First-principles data

La6Pd9Au3SiSb11 (C222)
functional: PBEsol
DOS near EF (about ±0.4 eV): 0.371 states/eV per atom

Ba2AgO6I (R-3), neutral Ba vacancy, 40-atom cell
functional: r2SCAN
remark: doubtful: the moment doesn't fit the electron count, so bands are partly filled on this k-mesh
net μ_spin per cell: 0.741 Bohr magnetons
maximum local spin moment: 0.086 Bohr magnetons

UCuPO (P4/nmm)
functional: MS-PBEl
net magnetization: 0.49 Bohr magnetons per atom

RuCuAl4 (I4/mmm), neutral Al vacancy, 24-atom cell, from the pure elements
functional: r2SCAN
E_f: 1.28 eV

Hf5RhSb2 (I4/mcm), (101) slab, 12.2 Å film
functional: PBEsol
computed E_gap: 0.00 eV

ErAuCu4 (F-43m)
functional: PBEsol
remark: doubtful
DOS near EF (about ±0.4 eV): 1.219 states/eV per atom

FrRb4H5 (Immm)
functional: PET-MAD-S 1.6 (machine-learned potential)
atomic volume: 28.8 Å³ per atom

In4GaP4Sb (Imm2), (100) surface, 6.3 Å film
functional: HSE12s+SOC
computed smallest direct gap: 0.823 eV

TiNb2Al9 (Fmmm), Zn substituting for Al (ZnAl) (site 4 of 4), 1 in 27
functional: r2SCAN
DOS near EF (about ±0.4 eV): 0.297 states/eV per atom

Hf3ZrSe5Te3 (P1), Nb substituting for Hf (NbHf) (next to 4 Se and 2 Te), 1 in 6
functional: r2SCAN
remark: doubtful: it includes the strain energy of another functional's geometry
substitution energy: 2.04 eV

delafossite PdCoO2, Cd substituting for Co (CdCo), 1 in 7
functional: MGGAC
remark: doubtful
DOS near EF (about ±0.4 eV): 0.185 states/eV per atom

Zr2PtS6 (P-3m1), neutral Zr-on-Pt antisite, 36-atom cell
functional: PBEsol0
computed widest gap in the density of states around EF: 1.811 eV
computed occupied-unoccupied gap: 1.811 eV